First-principles data

Crystal	Space group	Case	measured	Functional	Remark	Magnetic moment [μB per atom]
tetragonal VNi$_{2}$Si$_{2}$	I4/mmm, No. 139	-	-	PBEsol	-	0.19
rhombohedral W$_{3}$Fe	R$\bar{3}$m, No. 166	-	-	HISS	-	0.00
CoCdS2	P-4m2, no. 115	-	-	rev-vdW-DF2	not the ground state; doubtful: it relaxed to a cell whose proportions differ from the given one's by over 8%	0.75
MnO	Cmc21	-	-	LDA+U	-	0.00
tetragonal WCu$_{2}$Ni	P4/mmm, No. 123	in the WRu$_{2}$Ni lattice	-	PBEsol+SOC	-	0.49
trigonal Fe$_{2}$Co$_{3}$Ge	P$\bar{3}$m1, No. 164	[0001] axis strained uniaxially by -3%	-	WC	-	1.63
monoclinic Cd$_{2}$MnI$_{5}$Cl	Cm, No. 8	[100] axis strained uniaxially by -3%	-	DSH	-	0.56
CdLa2VO6	R-3	on the lattice of MgLa2VO6	-	M06-SX	-	0.10
tetragonal VCrRu$_{2}$	P4/mmm, No. 123	-	-	PBEsol+SOC	-	0.63
C15 TaCo2	Fd-3m	-	-	r²SCAN	-	1.04
orthorhombic FeB	Cmcm, No. 63	-	FeB (Pnma): saturation moment per atom = 0.56 μB (extrapolated to 0 K)	PBEsol+SOC	-	0.74
orthorhombic YFeAl$_{2}$	Cmcm, No. 63	-	-	optB86b-vdW	-	0.36